Compound & Symmetry & Case & Functional & Net spin on all the C atoms [electrons] & Net spin on all the Si atoms [electrons] & Net spin on all the Zn atoms [electrons] \\
\hline
3C-carborundum & F4̄3m & Zn_Si defect, 3C structure, net charge 0, electron spin 1, approximate point group C3v & HSE06 & 1.77 & 0.08 & 0.15 \\